| Compound | Symmetry | Method | Remark | Formation energy [eV per atom] |
|---|---|---|---|---|
| TiZrHf₂Ge₄O₁₆ | #25 | DFT-r2SCAN | - | -2.70 |
| HgPbBaO₂Br₂ | #8 | MACE-MPA-0+D3(BJ) (machine-learned potential) | - | -1.68 |
| CaZnGe (calcium zinc germanide) | #194 | vdW-DF3-opt1 | doubtful: it includes the strain energy of another functional's geometry | -0.59 |
| chalcopyrite BeGeN₂ | - | DFT-r2SCAN | - | -0.76 |
| SrHN | #63 | DFT (LDA) | doubtful: it includes the strain energy of another functional's geometry | -0.94 |
| Cs3PtO4 | I4/mmm | SOGGA | doubtful: it includes the strain energy of another functional's geometry | -1.04 |
| AgZn₂GaO₄ (silver zinc gallium oxide) | #121 | SevenNet-0 (machine-learned potential) | - | -1.30 |
| mu-phase Ni₆Ta₇ | - | r2SCAN+rVV10 | - | -0.27 |